Crystal & Space group & Theory & Result \\
\hline
monoclinic TaOBr$_{2}$ & C2/m, #12 & r2SCAN+rVV10 & magnetic moment 0.0 μB per atom \\
NaBa4TlN2 & Amm2 & r2SCAN+rVV10 & volume 31 Å³ per atom \\